Calculated properties

Calculations on BeO₆Zn₅ (P31m) with MACE-MPA-0 (machine-learned potential) yield a K0 of 135 GPa.
Calculations on C₅HfMo₂Ta₂ (C2/m) with MACE-MPA-0 (machine-learned potential) yield a K0 of 332 GPa.
With PET-MAD-S 1.6+D3(BJ) (machine-learned potential), we obtain for In₂N₇Sc₅ (C2/m) a K0 of 199 GPa.
With DFT (PBE), we obtain for Li₃Mg₂ (C2/m) a K0 of 23 GPa.
With MACE-MPA-0 (machine-learned potential), we obtain for Ag₆K₃NbP₂S₁₂ (I222) a K0 of 32 GPa.
Calculations on Ag₃CaLi₂ (P3̄m1) with PET-OMat-S (machine-learned potential) yield a K0 of 37 GPa.
With SevenNet-0 (machine-learned potential), we obtain for Al2SnO5 (Cmcm) a K0 of 159 GPa.
Calculations on ScTh₃ (Pm3̄m) with r2SCAN meta-GGA yield a K0 of 53 GPa.
Calculations on CdNbO₇VZn (P1) with DFT (PBE) yield a K0 of 77 GPa.
With DFT (PBE), we obtain for MoN₂Ta (Pmm2) a K0 of 338 GPa.
Calculations on corundum-type In₂O₃ (R3̄c) with DFT-LDA yield a K0 of 175 GPa. In the lab, it shows a bulk modulus of 215.1 GPa (hexagonal).
With PET-OMAD-S (machine-learned potential), we obtain for IrMoO₅ (Amm2) a K0 of 199 GPa.